formula; system; method; remark; Mo 3d5/2 binding energy (referenced to the Fermi level, calibrated to one measured line) [eV]; Mo 3d5/2 core-level shift with respect to the substrate line [eV]
clean Mo(110); "surface Mo atom (bonded to 10 Mo, and to S of the adsorbate; level with the adsorbate-free surface's top heavy atom; one of 2 alike) beside intact adsorbed BuSH, coverage 0.89 per nm²"; PBEsol ΔSCF on r2SCAN+rVV10 geometries; "its lab check passed, but had no case like this; at best metastable, as a reacted form is lower"; 227.69; -0.21